DFT results

compound & space group & functional & result \\
\hline
CaMgAg$_{6}$ & Pmm2 & r²SCAN & elastic constant C$_{11}$ 129 GPa; elastic constant C$_{12}$ 57.3 GPa; elastic constant C$_{13}$ 54.3 GPa; elastic constant C$_{22}$ 87.2 GPa; elastic constant C$_{23}$ 53.1 GPa; elastic constant C$_{33}$ 96.8 GPa \\
Ba$_{2}$PdAu$_{3}$Ge$_{4}$ & P$\bar{4}$m2 & r²SCAN & Fermi-level density of states 0.49 per eV per atom \\